First-principles data

Task: estimate the LAK on r2SCAN geometries result for an In atom (bonded to 6 O; 3.93 Å from the defect) at an O vacancy (charge +2; the missing O was bonded to 1 In and 2 Ga; nearest metals Ga at 2.1 Å, In at 2.3 Å, Ga at 2.8 Å, In at 3.4 Å and Ga at 3.4 Å) in a-In-Ga-O (cation ratio In:Ga = 3:1) (remark: such values missed their lab check, which had only other elements; a learned potential made the glass; includes a lasting rearrangement of the glass).
Answer: indium-115 quadrupolar coupling C_Q -264 MHz

Task: estimate the HSE06 on r2SCAN geometries result for an In atom (with a share of the trapped electrons; neighbours O at 2.09, 2.18, 2.19 and 2.19 Å; nearest metal In at 2.86 Å; 2.59 Å from the defect) at interstitial H (charge -1; as a hydroxyl; nearest metals In at 2.6 Å, Zn at 2.6 Å, Ga at 3.0 Å, Ga at 3.0 Å and Ga at 3.1 Å) in amorphous InGaZnO4 of low density (5.24 g/cm³) (remark: such values missed their lab check, which had only other elements; a learned potential made the glass; metals trap two of the electrons, and in HSE06 such forms are almost never as stable as charge +1).
Answer: indium-115 quadrupolar coupling C_Q 128 MHz and EFG asymmetry parameter η 0.12

Task: estimate the DFT-r2SCAN result for an In atom (bonded to 5 O at 2.06 to 2.29 Å) in a-In–Ga–Zn–O with cation ratio In:Ga:Zn = 4:2:3 (defect-free, melt-quenched sample 5) (remark: such values missed their lab check, which had only other elements; a learned potential made the glass).
Answer: indium-115 quadrupolar coupling C_Q -105 MHz and EFG asymmetry parameter η 0.21

Q: What does HSE06 on r2SCAN geometries give for an In atom (bonded to 6 O; 3.85 Å from the defect) at an O vacancy holding one H (charge +1; as H on metal; the missing O was bonded to 3 In; nearest metals In at 2.1 Å, In at 2.3 Å, In at 3.1 Å, In at 3.7 Å and In at 3.9 Å) in amorphous In2O3 (a-In2O3) (remark: such values missed their lab check, which had only other elements; a learned potential made the glass; includes a lasting rearrangement of the glass)?
A: The indium-115 quadrupolar coupling C_Q is 78 MHz.

Q: What does HSE06 on r2SCAN geometries give for an In atom (bonded to 5 O; 3.00 Å from the defect) at an O vacancy holding one H (charge -1; as H on metal; the missing O was bonded to 4 In; nearest metals Ga at 1.7 Å, In at 1.7 Å, In at 1.8 Å, In at 3.2 Å and Zn at 3.6 Å) in a-In–Ga–Zn–O with cation ratio In:Ga:Zn = 4:1:1 (remark: such values missed their lab check, which had only other elements; a learned potential made the glass; it may ionize in a larger cell; metals trap two of the electrons, and in HSE06 such forms are almost never as stable as charge +1; the sign means little, as η is near 1)?
A: The indium-115 quadrupolar coupling C_Q is -406 MHz.

Task: estimate the LAK on r2SCAN geometries result for an In atom (bonded to 5 O; 3.75 Å from the defect) at interstitial H (charge -1; as a hydroxyl; nearest metals Zn at 2.4 Å, Zn at 2.4 Å, Zn at 2.6 Å, In at 2.6 Å and In at 2.7 Å) in a-In–Ga–Zn–O with cation ratio In:Ga:Zn = 3:1:2 (remark: such values missed their lab check, which had only other elements; a learned potential made the glass; it may ionize in a larger cell; metals trap two of the electrons, and in HSE06 such forms are almost never as stable as charge +1).
Answer: indium-115 quadrupolar coupling C_Q -313 MHz